rVV10 predicts that a two-dimensional structure of TiHfS$_2$Se$_2$ (P2/m) (3 layers) has a cleavage energy E$_{cl}$ of 0.42 J m⁻².
PBE+D3(BJ) gives a two-dimensional structure of tetragonal stannous oxide (5 layers) a cleavage energy E$_{cl}$ of 0.59 J m⁻².
MACE-MPA-0+D3(BJ) (machine-learned potential) predicts that a two-dimensional structure of GeCr$_2$SiTe$_6$ (R3) (4 layers) has a cleavage energy E$_{cl}$ of 0.47 J m⁻².
rVV10 gives a two-dimensional structure of orthorhombic palladium disulfide (Pbca) (1 layer) a cleavage energy E$_{cl}$ of 0.48 J m⁻².
DFT-LDA predicts that a two-dimensional structure of tungsten disulphide (WS$_2$) (P6$_3$/mmc) (1 layer) has a cleavage energy E$_{cl}$ of 0.20 J m⁻².
rev-vdW-DF2 gives a two-dimensional structure of SnGeSSe (Pmc2$_1$) (3 layers) a cleavage energy E$_{cl}$ of 0.55 J m⁻².
PBE+D3(BJ) gives a two-dimensional structure of ReMo$_2$WS$_8$ (Pm) (2 layers) a cleavage energy E$_{cl}$ of 0.59 J m⁻².
CHGNet 0.3.0+D3(BJ) (machine-learned potential) gives a two-dimensional structure of gallium monosulfide (GaS) (R$\bar{3}$m) (2 layers) a cleavage energy E$_{cl}$ of 0.40 J m⁻².
PBE+D3(BJ) predicts that a sheet of HfSSe (C2/m) (2 layers) has a cleavage energy E$_{cl}$ of 0.42 J m⁻².
rev-vdW-DF2 gives a two-dimensional structure of Sn$_2$SSe (Amm2) (2 layers) a cleavage energy E$_{cl}$ of 0.50 J m⁻².
r2SCAN+D3(BJ) gives a sheet of AgP2VSe6 (C2) (2 layers) (remark: doubtful: the reference from which the result counts may be unsound) a cleavage energy E$_{cl}$ of 0.19 J m⁻².
DFT-LDA gives a sheet of 1T-PtSe2 (P-3m1) (4 layers) a cleavage energy E$_{cl}$ of 0.45 J m⁻².
PBEsol+D3 gives a two-dimensional structure of GaInS$_2$ (R3m) (2 layers) a cleavage energy E$_{cl}$ of 0.33 J m⁻².
DFT-LDA predicts that a two-dimensional structure of Sc$_2$SeTe$_2$ (R$\bar{3}$m) (1 layer) has a cleavage energy E$_{cl}$ of 0.27 J m⁻².
PET-MAD-S 1.6+D3(BJ) (machine-learned potential) predicts that a sheet of HfPt2S6 (C2/m) (2 layers) has a cleavage energy E$_{cl}$ of 0.42 J m⁻².
DFT-LDA gives a sheet of NbSe2 (P63/mmc) (1 layer) a cleavage energy E$_{cl}$ of 0.36 J m⁻².
r2SCAN meta-GGA gives a two-dimensional structure of NbSSe (P6$_3$mc) (1 layer) (remark: doubtful: it includes the strain energy of another functional's geometry) a cleavage energy E$_{cl}$ of 0.02 J m⁻².
r2SCAN+rVV10 predicts that a two-dimensional structure of GeSb$_2$Se$_2$Te$_2$ (R3m) (1 layer) has a cleavage energy E$_{cl}$ of 0.33 J m⁻².
vdW-DF2 predicts that a two-dimensional structure of tantalum(IV) sulfide (TaS$_2$) (R$\bar{3}$m) (3 layers) has a cleavage energy E$_{cl}$ of 0.32 J m⁻².
MACE-MPA-0+D3(BJ) (machine-learned potential) predicts that a two-dimensional structure of Bi$_2$Sb$_4$Te$_9$ (Cm) (2 layers) has a cleavage energy E$_{cl}$ of 0.50 J m⁻².
PET-OMAD-S+D3(BJ) (machine-learned potential) predicts that a two-dimensional structure of antimony tritelluride (Sb$_2$Te$_3$) (R$\bar{3}$m) (3 layers) has a cleavage energy E$_{cl}$ of 0.82 J m⁻².
PBE+D3(BJ) gives a sheet of SnGeSb4Se8 (Cm) (1 layer) a cleavage energy E$_{cl}$ of 0.44 J m⁻².
PBE+D3(BJ) predicts that a two-dimensional structure of SnZrSe$_4$ (C2/m) (4 layers) has a cleavage energy E$_{cl}$ of 0.42 J m⁻².
PET-MAD-S 1.6+D3(BJ) (machine-learned potential) predicts that a two-dimensional structure of In$_2$SeS (Cm) (2 layers) has a cleavage energy E$_{cl}$ of 0.48 J m⁻².
r2SCAN+D3(BJ) gives a two-dimensional structure of PtZrS$_2$Se$_2$ (Pm) (1 layer) a cleavage energy E$_{cl}$ of 0.38 J m⁻².
PBE+D3(BJ) gives a two-dimensional structure of 1T-hafnium(IV) selenide (4 layers) a cleavage energy E$_{cl}$ of 0.48 J m⁻².
DFT-LDA predicts that a two-dimensional structure of BiSbTe$_2$Se (R3m) (2 layers) has a cleavage energy E$_{cl}$ of 0.36 J m⁻².
MACE-MPA-0+D3(BJ) (machine-learned potential) gives a sheet of H5As3O10 (P-1) (1 layer) a cleavage energy E$_{cl}$ of 0.55 J m⁻².
PBE+D3(BJ) gives a two-dimensional structure of molybdenum sulfoselenide (MoSeS) (C2/m) (1 layer) a cleavage energy E$_{cl}$ of 0.53 J m⁻².
PBE+D3 predicts that a two-dimensional structure of ε-indium(II) selenide (P$\bar{6}$m2) (3 layers) has a cleavage energy E$_{cl}$ of 0.29 J m⁻².
PET-OMat-S+D3(BJ) (machine-learned potential) predicts that a two-dimensional structure of WSSe (P3m1) (2 layers) has a cleavage energy E$_{cl}$ of 0.61 J m⁻².
PBE+D3(BJ) predicts that a sheet of In2TeSe (Cm) (1 layer) has a cleavage energy E$_{cl}$ of 0.30 J m⁻².